DFT (r2SCAN) predicts that monoclinic Ba3Th2PuN6 in #12 has an electrons per atom (filled shells, Pu 6d) of 1.7, a band centre from the Fermi level (filled shells, Pu 6d) of -2.28 eV, an electrons per atom (filled shells, Pu 5f) of 4.9, a band centre from the Fermi level (filled shells, Pu 5f) of -1.15 eV, an electrons per atom (filled shells, N 2p) of 4.2 and a band centre from the Fermi level (filled shells, N 2p) of -1.82 eV.

DFT (r2SCAN) predicts that tetragonal Sc4SnSe3 in #139 has an electrons per atom (filled shells, Se 4p) of 4.8 and a band centre from the Fermi level (filled shells, Se 4p) of -4.99 eV.

DFT (r2SCAN) predicts that Hf2NbB2 in P4/mbm has an electrons per atom (filled shells, Hf 5d) of 2.9, a band centre from the Fermi level (filled shells, Hf 5d) of -2.05 eV, an electrons per atom (filled shells, Nb 4d) of 4.2, a band centre from the Fermi level (filled shells, Nb 4d) of -1.55 eV, an electrons per atom (filled shells, B 2p) of 2.6 and a band centre from the Fermi level (filled shells, B 2p) of -2.63 eV.

r2SCAN+rVV10 gives Ba6Bi2AsN in P21/c an electrons per atom (filled shells, Ba 5p) of 6.0, a band centre from the valence band top (filled shells, Ba 5p) of -13.45 eV, an electrons per atom (filled shells, Bi 6s) of 1.8, a band centre from the valence band top (filled shells, Bi 6s) of -9.65 eV, an electrons per atom (filled shells, Bi 6p) of 4.8 and a band centre from the valence band top (filled shells, Bi 6p) of -1.15 eV.

DFT (r2SCAN) predicts that monoclinic Bi2O3 in #6 has an electrons per atom (filled shells, Bi 6s) of 1.7, a band centre from the valence band top (filled shells, Bi 6s) of -8.68 eV, an electrons per atom (filled shells, Bi 6p) of 1.4, a band centre from the valence band top (filled shells, Bi 6p) of -3.70 eV, an electrons per atom (filled shells, O 2p) of 5.0 and a band centre from the valence band top (filled shells, O 2p) of -2.68 eV.

DFT (r2SCAN) gives Ti4InC in Cmcm an electrons per atom (filled shells, C 2p) of 3.4 and a band centre from the Fermi level (filled shells, C 2p) of -3.72 eV.

DFT (r2SCAN) gives monoclinic Er2MoO6 in #15 an electrons per atom (filled shells, Er 5d) of 1.2, a band centre from the valence band top (filled shells, Er 5d) of -3.07 eV, an electrons per atom (filled shells, Mo 4d) of 3.3, a band centre from the valence band top (filled shells, Mo 4d) of -5.16 eV, an electrons per atom (filled shells, O 2p) of 4.8 and a band centre from the valence band top (filled shells, O 2p) of -2.82 eV.

DFT (r2SCAN) gives AgAu4Zn3 in P4/mmm an electrons per atom (filled shells, Ag 4d) of 9.9, a band centre from the Fermi level (filled shells, Ag 4d) of -4.89 eV, an electrons per atom (filled shells, Au 5d) of 9.8, a band centre from the Fermi level (filled shells, Au 5d) of -4.93 eV, an electrons per atom (filled shells, Zn 3d) of 10 and a band centre from the Fermi level (filled shells, Zn 3d) of -7.84 eV.

r2SCAN+U predicts that monoclinic NaLiMn(CO3)(PO4) in #4 has an electrons per atom (filled shells, O 2p) of 5.0 and a band centre from the valence band top (filled shells, O 2p) of -3.67 eV.

r2SCAN+U gives Nd2Cu2O5 in Pbam an electrons per atom (filled shells, Nd 5d) of 1.2, a band centre from the valence band top (filled shells, Nd 5d) of -3.18 eV, an electrons per atom (filled shells, Cu 3d) of 9.2, a band centre from the valence band top (filled shells, Cu 3d) of -3.60 eV, an electrons per atom (filled shells, O 2p) of 5.0 and a band centre from the valence band top (filled shells, O 2p) of -2.73 eV.

DFT (r2SCAN) gives V4Al2CN in P-3m1 an electrons per atom (filled shells, V 3d) of 3.8, a band centre from the Fermi level (filled shells, V 3d) of -2.61 eV, an electrons per atom (filled shells, Al 3p) of 2.3, a band centre from the Fermi level (filled shells, Al 3p) of -3.62 eV, an electrons per atom (filled shells, C 2p) of 3.2 and a band centre from the Fermi level (filled shells, C 2p) of -4.66 eV.

DFT (r2SCAN) predicts that tetragonal Y3Ni4B4C3 in #139 has an electrons per atom (filled shells, C 2p) of 3.3 and a band centre from the Fermi level (filled shells, C 2p) of -3.51 eV.

DFT (r2SCAN) predicts that FeRh6Al in C2/m has an electrons per atom (filled shells, Fe 3d) of 6.4, a band centre from the Fermi level (filled shells, Fe 3d) of -3.68 eV, an electrons per atom (filled shells, Rh 4d) of 8.3, a band centre from the Fermi level (filled shells, Rh 4d) of -3.03 eV, an electrons per atom (filled shells, Al 3p) of 2.1 and a band centre from the Fermi level (filled shells, Al 3p) of -4.09 eV.

DFT (r2SCAN) gives cubic SnV2O7 in #205 an electrons per atom (filled shells, Sn 5s) of 0.5, a band centre from the valence band top (filled shells, Sn 5s) of -6.51 eV, an electrons per atom (filled shells, Sn 5p) of 0.8, a band centre from the valence band top (filled shells, Sn 5p) of -4.19 eV, an electrons per atom (filled shells, V 3d) of 2.9 and a band centre from the valence band top (filled shells, V 3d) of -3.12 eV.

DFT (r2SCAN) predicts that rhombohedral NH4Zr2(PO4)3 in #161 has an electrons per atom (filled shells, N 2p) of 4.2, a band centre from the valence band top (filled shells, N 2p) of -7.40 eV, an electrons per atom (filled shells, H 1s) of 0.4, a band centre from the valence band top (filled shells, H 1s) of -7.41 eV, an electrons per atom (filled shells, Zr 4d) of 1.7 and a band centre from the valence band top (filled shells, Zr 4d) of -3.89 eV.

DFT (r2SCAN) gives Zn3GaRhO6 in R3m an electrons per atom (filled shells, Zn 3d) of 9.9, a band centre from the valence band top (filled shells, Zn 3d) of -5.67 eV, an electrons per atom (filled shells, Ga 4s) of 0.5, a band centre from the valence band top (filled shells, Ga 4s) of -8.10 eV, an electrons per atom (filled shells, Ga 4p) of 0.7 and a band centre from the valence band top (filled shells, Ga 4p) of -6.02 eV.